Computed values

formula	space group	system	functional	result	expt.
CuGe2P3	#9	temperature: 300	r2SCAN+rVV10	r2SCAN BTE lattice thermal conductivity along c at 300 K 39.26 W m-1 K-1; κ_L enhancement of the isotopically pure crystal over natural abundance at 300 K in r2SCAN with van der Waals interactions 8.6 %	CuGe2P3 (phase not stated): thermal conductivity = 3.76 W/(m K) (300 K)
NaInSnP2	R3m	temperature: 300	r2SCAN+rVV10	r2SCAN BTE lattice thermal conductivity along c at 300 K 1.88 W m-1 K-1	-
MgBeS2	I-42d	temperature: 300	DFT-r2SCAN	r2SCAN BTE lattice thermal conductivity along c at 300 K 21.45 W m-1 K-1	-
BeN4Si2Zn	#82	temperature: 300, grain: 20	DFT-r2SCAN	r2SCAN BTE lattice thermal conductivity along c at 300 K 59.97 W m-1 K-1	-
O14ScSi4Y3	#3	temperature: 300	DFT-r2SCAN	r2SCAN BTE lattice thermal conductivity along c at 300 K 6.90 W m-1 K-1	-
Mg5Ga6O14	P-1	temperature: 300	DFT-r2SCAN	r2SCAN BTE lattice thermal conductivity along c at 300 K 12.13 W m-1 K-1	-
BiILa4O4	#12	temperature: 300	DFT-r2SCAN	r2SCAN BTE lattice thermal conductivity along c at 300 K 3.01 W m-1 K-1	-
Bi28K4Sn11Sr28	#195	temperature: 300	r2SCAN+rVV10	r2SCAN BTE lattice thermal conductivity along c at 300 K 0.29 W m-1 K-1	-